Computed values

ωB97M-V//ωB97X-D3(BJ) predicts that gaseous Co(CO)(NO)(thf) (name: carbonyl(nitrosyl)(tetrahydrofuran)cobalt) (remark: spin-contaminated) has a Co 3d contribution to the hole orbital after ionisation without geometry relaxation of 90 %, a Co 4s contribution to the hole orbital after ionisation without geometry relaxation of 7 % and an RMS radius of the orbital vacated by vertical ionization of 0.9 Å.